When In2AlGa5P6Sb2 (Pm) is calculated with DFT (PBEsol), the mixing energy relative to InAl3P3Sb and InGa3P3Sb in the R3m structure is 14.48 meV atom⁻¹.